Crystal & Space group & Case & Theory & Remark & Result & measured \\
\hline
monoclinic CuIn$_{2}$Ge$_{2}$N$_{5}$ & Cc & - & DFT-r2SCAN & - & formation energy per atom -0.03 eV/atom & - \\
orthorhombic CsNiCoF$_{6}$ & Imma & - & r²SCAN+U & - & calculated band gap E$_{g}$ 1.11 eV & - \\
cubic Hg$_{4}$PoS$_{3}$ & P$\bar{4}$3m & - & r²SCAN+rVV10 & - & volume 28.4 A^3/atom & - \\
trigonal TlNi$_{2}$Te$_{3}$ & P$\bar{3}$m1 & - & r²SCAN+rVV10 & - & ρ 8.19 g/cm3; energy relative to competing phases -9 meV atom⁻¹; cohesive energy E$_{c}$ 3.54 eV/atom; density of states at the Fermi energy 0.23 per eV per atom & - \\
trigonal Mg$_{5}$P$_{2}$Te$_{2}$ & P$\bar{3}$m1 & - & r²SCAN+rVV10 & - & formation energy per atom -0.88 eV/atom & - \\
Sr3PtTe4 & R-3m & - & DFT-r2SCAN & - & highest magnetic moment on any atom 0.59 Bohr magnetons; magnetic polarization J 0.00 T; magnitude of the spin polarization at the Fermi level 0.00 %; energy by which FM order is favored over the best competing order -45 meV per magnetic atom & - \\
orthorhombic ZnTi$_{2}$GeS$_{6}$ & Pmn2$_{1}$ & no spin & r²SCAN+rVV10 & - & formation energy per atom -1.13 eV/atom & - \\
rhombohedral Rb$_{2}$TiIr$_{3}$O$_{12}$ & R$\bar{3}$m & - & DFT-r2SCAN & - & ρ 6.31 g/cm3; energy relative to competing phases 33 meV atom⁻¹; cohesive energy E$_{c}$ 4.80 eV/atom & - \\
orthorhombic Ti$_{2}$RuSi & Cmcm & - & DFT-r2SCAN & - & magnetization M 0.00 μB per atom & - \\
trigonal Ga$_{3}$CrTe$_{6}$ & P$\bar{3}$1m & - & r²SCAN+rVV10 & the magnetic order is undecided & highest magnetic moment on any atom 3.19 Bohr magnetons; magnetic polarization J 0.00 T; energy by which FM order is favored over the best competing order 0.0 meV per magnetic atom & - \\
trigonal Sc$_{2}$IrO$_{6}$ (0001) & P321 & - & DFT-r2SCAN & may be polar & surface energy σ 1.35 J m⁻² & - \\
orthorhombic RhSbS$_{3}$ & Pnma & - & vdW-DF3-opt2 & - & magnetization M 0.00 μB per atom & - \\
BiCuTiO4 & Pca21 & - & r²SCAN+rVV10 & - & calculated smallest direct band-gap energy E$_{g}$,dir 1.25 eV & - \\
Ti2WO6 & P2/m & - & r²SCAN+U & - & volume 10.9 A^3/atom & - \\
rhombohedral Hf$_{2}$TiNi$_{9}$ & R$\bar{3}$m & - & DFT-r2SCAN & - & magnetization M 0.00 μB per atom & - \\
BaBiMnFeO5 & P4/nmm & - & r²SCAN+U & - & magnetization M 0.00 μB per atom & - \\
tetragonal CaCuSeF & P4/nmm & - & DFT-HSE06 & - & calculated smallest direct band-gap energy E$_{g}$,dir 2.52 eV & - \\
NiIr7 & Fm-3m & - & PBEsol+DMFT at 600 K with a fixed double counting, paramagnetic & - & DMFT-calculated electronic gap of the paramagnet 0.0 eV; effective mass enhancement from dynamical mean-field theory 1.18; DMFT Sommerfeld coefficient per mole of formula units 41.5 mJ/(mol K²); largest DMFT instantaneous local moment m$_{inst}$ along the spin quantisation axis 1.05 Bohr magnetons; max. long-lived local moment m$_{z}$ (DMFT, PM phase) 0.33 Bohr magnetons & - \\
VO$_{2}$(M1) & - & no spin & DFT-r2SCAN & - & formation energy per atom -2.57 eV/atom & VO2 (monoclinic, P21/c): formation enthalpy -713.8 kJ/mol (298 K) \\
RbBi3S5 & Pnma & - & r²SCAN+rVV10 & - & modulus of rigidity (G) 15 GPa; modulus of elasticity in tension 39 GPa & - \\
triclinic K$_{3}$MgHf$_{2}$Ti$_{2}$Te$_{10}$ (111) & P$\bar{1}$ & - & DFT-r2SCAN & - & surface energy σ 0.28 J m⁻² & - \\
cubic Zr$_{3}$VPd$_{4}$Pb$_{4}$ & P$\bar{4}$3m & - & DFT-r2SCAN & - & ρ 9.98 g/cm3; energy relative to competing phases 95 meV atom⁻¹; cohesive energy E$_{c}$ 4.56 eV/atom; density of states at the Fermi energy 0.14 per eV per atom & - \\
triclinic VZnC & P1 & - & DFT-r2SCAN & - & volume 11.9 A^3/atom & - \\
tetragonal NiPd$_{3}$Cu$_{2}$ & P4/mmm & u: 7.1, double counting: fixed, bands: r2scan, kelvin: 600 & r²SCAN+DMFT at 600 K with U = 7.1 eV and a fixed double counting & - & percentage of magnetic-ion-derived states at the poorer edge of the DMFT gap E$_{g}$, reported as 0 if E$_{g}$ is zero or set by a wide band 0.00 % & - \\